Simulation summary

Cd8O2Se5S [P1] was studied in PBEsol, where its excess enthalpy over a mechanical mixture of Pmn21 Cd4OS3 and Pmn21 Cd4OSe3 equals 0.588 meV per atom.